Sc₂ZrIn (P4/mmm, #123) by PET-OMat-S (machine-learned potential) => C44 64.53 GPa, VRH Poisson's ratio 0.261, isotropic aggregate VP 4.705 km/s, shear sound speed (polycrystalline) 2.675 km/s, Debye temperature derived from elastic moduli 310.3 K
BaCaHf₂O₆ (P4/mmm, #123) by GW (G0W0 from HSE06) => theoretical smallest direct gap 5.983 eV
6H-ZnS (P6₃mc, #186), -3% [11-20] uniaxial strain by HSE06 (remark: doubtful: the cell may not be fully relaxed) => theoretical smallest direct gap 3.217 eV, total energy per atom referenced to zero strain 6.128 meV/atom, axial stress under uniaxial loading (tensile positive) -3.721 GPa; vs measured: unstrained ZnS (6H, P63mc): band gap = 3.84 eV
CdSc₂Zr (P4/mmm, #123) by r2SCAN => E_f -0.19 eV atom⁻¹
C15 HfNi₂ (Fd-3m, #227) by HSE06 => VRH Poisson's ratio 0.305, isotropic aggregate VP 4.979 km/s, shear sound speed (polycrystalline) 2.637 km/s, Debye temperature derived from elastic moduli 367.9 K
Sr2ZrRuO6 (I4/m) by PBEsol => volume 12.8 A^3/atom
Mo3S2Te4 (P3m1), at 1.5 GPa by rev-vdW-DF2 => theoretical energy band gap 0.00 eV
Co₃PtCu₃ (R3m, #160) by MS1 => D(E) averaged from about 0.2 eV below to about 0.2 eV above EF 0.621 states/eV per atom, near-EF spin polarization -50.00 %, largest on-site spin moment 1.977 Bohr magnetons
V₄CoNi₃Si₄ (Pmm2, #25) by HSE06 => volume 13.2 A^3/atom
Mg₂Y₃ (P4/mmm, #123), pressure: 4.5 GPa by HSE06 => theoretical energy band gap 0.00 eV
CuSiO3 (Pmma), -0.8% biaxial strain in the (001) plane by PBEsol+DMFT (remark: not the ground state) => maximum dynamically screened moment of a d shell in the paramagnetic state 0.856 Bohr magnetons, largest unscreened (instantaneous) d-shell local moment 0.936 Bohr magnetons
Cd₃In (Pm-3m, #221), under biaxial strain of +2.4% in the (001) plane by PBEsol (remark: without LO-TO splitting) => highest optical phonon frequency at Γ 117 1/cm